Computed values

Calculations on an O atom (bonded to 3 In and 1 Zn at 1.96 to 2.20 Å) in amorphous multicomponent oxide with In, Ga and Zn cations in a mole ratio of 5:1:3 (quenched, defect-free, sample ID 1) with HSE06 on r2SCAN geometries (remark: such values missed their lab check; a learned potential made the glass) yield an electric quadrupole coupling constant C_Q of the O-17 nucleus of 1.34 MHz.
Calculations on gaseous CCl2 with ωB97M-V//PBE0-D3(BJ) yield a ground-state spin multiplicity, M = 2S + 1 of 1.
Calculations on W-site Bi in free-standing 2H-WS₂ single layer with hybrid DFT (HSE06) (remark: such values missed their lab check) yield a (+1/0) CTL above the VBM of 0.18 eV, a (+1/0) CTL below the CBM of 2.18 eV, a (+1/0) charge transition level relative to the vacuum level of -5.94 eV, a (0/-1) CTL above the VBM of 1.15 eV, a (0/-1) CTL below the CBM of 1.21 eV and a (0/-1) charge transition level relative to the vacuum level of -4.96 eV.
With LC-ωPBE-D3(BJ)/SMD//B3LYP-D4, we obtain for the reaction H₂O₂ + In(OH)₂(OInF(OH)(H₂O))(H₂O) → InF(OH)(OOH)(H₂O) + In(OH)₃(H₂O) in water (1 M in pure H2O, no dissociation, no explicit solvent waters) (remark: checked against only a few measurements) a Δ_rG(25 °C) of 53.0 kJ mol⁻¹.
Calculations on the reaction [C5H7O2]* + Ru(EtCp)2 → EtCp* + [C5H7O2]Ru(EtCp)* (Ru(EtCp)2 = bis(ethylcyclopentadienyl)ruthenium) at a full inhibitor layer of acetylacetone (enol) (bound by Hacac → C5H7O2* + ½ H2; 3.4 per nm²) on bare TiN(100) (1.78 nm² cell) with rev-vdW-DF2//r2SCAN+rVV10 (remark: not checked against measurements; a structure isn't fully relaxed; a surface atom is drawn up, over an unknown barrier; from a constrained structure, not a true saddle; its electronic state is in doubt) yield an apparent activation energy relative to the separated reactants of 7.56 eV and a reaction barrier from the adsorbed state of 8.09 eV.
Calculations on the gas-phase dissociative electron attachment e⁻ + In(EtCp)Me → InMe⁻ + EtCp with r2SCAN-D4//ωB97X-D3(BJ) (remark: not checked against measurements) yield an E_th (thermochemical, 0 K) of 0.90 eV.
With HISS, we obtain for interstitial H near the a-HfO₂/a-InGaZn₄O₇ interface (on the a-HfO₂ side, 2.7 Å from interface 1, bonds: 1 O at charge +1, 1 Ga and 1 Zn at charge -1) (remark: one site in one model; its depth differs with its charge; the same calculation in HSE06 missed its lab check) a U_eff (q = 0) of -4.53 eV.
With r2SCAN+rVV10, we obtain for the reaction In(CH3)3(g) → In(CH3)2* + CH3* (dissociative adsorption; In(CH3)2 goes to the N atom and CH3 to the Al atom) at two bonded surface atoms (bare Al and bare N) on clean (101̄0)-oriented AlN surface (surface supercell of 1.23 nm²) an interatomic distance of the newly created In-N bond in the reaction product of 2.15 Å and an interatomic distance of the newly created C-Al bond in the reaction product of 2.00 Å.
With r2SCAN on r2SCAN+rVV10 geometries, we obtain for one Ar atom in Si₃₆N₂₂C₂₈H₅₄ model of a-SiCN:H at 39 at% H (remark: not checked against measurements; the glass is a bond-switching model) a dissolution energy at the most favourable site (referenced to the free gas, negative for binding, 5-cell median) of -0.04 eV.
With transition-state theory on rev-vdW-DF2//r2SCAN+rVV10 (no better than guessing on published processes), we obtain for the initial uptake of bis(cyclopentadienyl)dimethylhafnium after the inhibitor 3-hexyne (100 Pa; a full layer wherever it stays) on bare W(110) versus amorphous Si₃N₄ with 4.3 NH₂ and 4.3 NH per nm² (gas-phase precursor at a pressure of 10 Pa) (remark: this method missed its lab check on sticking probabilities; first steps on ideal surfaces, not a film's selectivity; one patch of a glass that a learned potential made; the slab has a lower form; this approach missed its lab check on selectivity; uptake on W(110) may be too low) a log10 of the relative uptake rate on W(110) versus Si₃N₄ at 150 °C of -27.2, a log10 of the relative uptake rate on W(110) versus Si₃N₄ at 250 °C of -22.2 and a log10 of the relative uptake rate on W(110) versus Si₃N₄ at 350 °C of -19.7.
With ωB97M-V//ωB97X-D3(BJ), we obtain for the gas-phase dissociation MoO2Cl(NMe2)⁺ → MoO2Cl + NMe2⁺ (remark: not checked against measurements; a ground state's spin is unsure; the ion is taken intact, though it has a lower isomer) an E_diss at 0 K of 3.29 eV.
Calculations on an extra Ni atom in amorphous Al2O3 (charge -1, mean over cells' lowest sites) with DFT (r2SCAN) (remark: this method missed its lab check; a learned potential made the glass) yield a distance from Ni to its nearest neighbor of 2.00 Å.
Calculations on a Ga dangling bond (backed by three N) near the interface of Al2O3 on Al0.25Ga0.75N(0001) (0.9 Å into the Al0.25Ga0.75N from interface 1, the Ga face, (0001), of Al0.25Ga0.75N against Al2O3, total charge 0, reaction: Ga• + NH3 → Ga-NH2 + H) with RPBE (remark: one path at one site in one model; the released atom ends up bonded, not free; not checked against measurements) yield a transition-state energy relative to the isolated neutral dangling bond and gas-phase NH₃ of 3.11 eV and an E_FS relative to neutral DB + NH₃(g) of 2.77 eV.
Calculations on the gas-phase reaction BiH2Cl → BiH + HCl with transition-state theory on CCSD(T)//ωB97M-V (remark: not checked against measurements; the products need a change of spin) yield a log10(k∞/s⁻¹) at 200 °C of -2.2, a log10(k∞/s⁻¹) at 300 °C of 0.6 and a log10(k∞/s⁻¹) at 400 °C of 2.5.
With RPBE//rev-vdW-DF2, we obtain for the Al(C₂H₅)F₂* fragmentation step giving AlF₂* + C₂H₅* on a RhAl(110) slab with an Al/Rh mixed termination a forward barrier E_a,fwd, referenced to the adsorbed reactant of 1.04 eV and a transition-state energy relative to the gas-phase reactant of -0.04 eV.
With LAK on r2SCAN geometries, we obtain for a Zn atom (neighbours O at 1.95, 2.02, 2.13 and 2.32 Å; H at 1.62 Å; nearest metal Ga at 2.76 Å; 1.62 Å from the defect) at an O vacancy holding one H (charge -1; as H on metal; the missing O was bonded to 2 Ga and 1 Zn; nearest metals Ga at 1.8 Å, Zn at 2.0 Å, Ga at 2.4 Å, Zn at 2.5 Å and Zn at 3.1 Å) in amorphous multicomponent oxide with In, Ga and Zn cations in a mole ratio of 1:3:6 (remark: such values missed their lab check; a learned potential made the glass; it may ionize in a larger cell; metals trap two of the electrons, and in HSE06 such forms are almost never as stable as charge +1; the sign means little, as η is near 1) a ⁶⁷Zn NQCC (C_Q) of 18.9 MHz and an EFG tensor asymmetry of 0.97.
Calculations on the etch step (*O)2Si(CH3)2 + HF(g) + H2O(g) → (*O)2SiF(CH3) + CH4(g) + H2O(g) (HF replacing CH3, with H2O as the proton's relay) on amorphous SiO₂ functionalized with Si-CH₃ at 4.1 groups per nm² (cleavage of the 1.85 Å bond of the Si initially coordinated by O at 1.64 and 1.65 Å and C at 1.84 and 1.85 Å, cell area 1.45 nm²) with HSE06-D3(BJ)//r2SCAN+rVV10 with a ωB97M-V cluster correction (remark: not checked against measurements; one patch of a glass that a learned potential made; one site of one small amorphous model) yield a total binding energy of the two coadsorbed reactants relative to the free molecules and surface (negative if bound) of -0.91 eV.
With rev-vdW-DF2, we obtain for Ru(C2H5)Cp(CO)2 adsorbed on Ru(0001) precovered with 5.0 C2H5 per nm² (1.59 nm² cell) (remark: the search may have missed a lower arrangement of the layer; a rough estimate, and no saddle; the path's top lies elsewhere) an energy barrier for the molecule to penetrate the adlayer, relative to the gas phase of 0.67 eV.
With optB88-vdW//r2SCAN+rVV10, we obtain for tetrakis(tert-butoxo)hafnium adsorbed on a full inhibitor layer of trimethoxy(propyl)silane (bound by Si(nPr)(OMe)3 → SiC5H13O2* + CH2O* + ½ H2; 2.0 per nm²) on bare W(110) slab (supercell area of 1.48 nm²) (remark: not checked against measurements) a molecular adsorption energy (negative if bound) of -1.41 eV.
With PBE0-D3(BJ)//ωB97X-D3(BJ), we obtain for the gas-phase dissociative ionization e⁻ + TeCl(OMe) → TeCl + OCH3⁺ (rearranged) + 2 e⁻ (remark: not checked against measurements) an E_th (thermochemical, 0 K) of 9.43 eV.
Calculations on Pt₃In₇ (Im3̄m) (r2SCAN lattice parameters and atomic positions) with hybrid DFT (HSE06) yield a ballistic conductance per unit area across the (001) plane of 0.375 ×10¹⁵ S/m², a ballistic conductance per unit area across the (110) plane of 0.345 ×10¹⁵ S/m² and a ballistic conductance per unit area across the (111) plane of 0.351 ×10¹⁵ S/m².
With PBEsol on r2SCAN+rVV10 geometries, we obtain for a free-standing (110) slab of tetragonal (P42/nmc) ZrO₂ with 6 cation layers (top and bottom surfaces each with 2 O swapped for as many NH per 26 Å², Miller indices of the 3.6 × 3.6 × 5.2 Å cell) (remark: not checked against measurements; it may have no barrier to the lower form; sensitive to the arrangement of H; only metastable) an absolute vacuum-level difference between the two surfaces of 0.01 eV.
Calculations on the gas-phase reaction AsBr2 → AsBr + Br with a collision-limit estimate on PBE0-D3(BJ) (remark: not checked against measurements) yield a log10 k_∞ (s⁻¹), upper bound, 200 °C of -12.9, a log10 k_∞ (s⁻¹), upper bound, 300 °C of -7.9 and a log10 k_∞ (s⁻¹), upper bound, 400 °C of -4.5.
With r2SCAN+rVV10, we obtain for the reaction O-H* + InMe3 → O-InMe2* + CH4 (first ligand exchange) on OH-terminated anatase TiO₂(001) with 4.7 terminal OH groups per nm² (surface supercell of 1.28 nm²) (remark: other bonds change too) an interatomic distance of the newly created In-O bond in the reaction product of 2.23 Å.